Within r²SCAN+rVV10, the reaction Zr(hfac)4* → Zr vacancy + Zr(hfac)4(g) at a top Zr atom (originally bonded to 6 F; already out on the surface, 6.4 Å from its lattice site) on ZrO2(-111) (monoclinic, fluorinated surface, 18.0 F/nm²) (in a rebuilt form of the surface, 1.33 nm² cell) (remark: not checked against measurements; crowded by its periodic images; the last uptake includes an O atom's return to its site; the surface has many rebuilt forms, and lower ones may exist; the surface is metastable, as it has a lower form) is found to have a desorption energy of the etch product of 2.77 eV.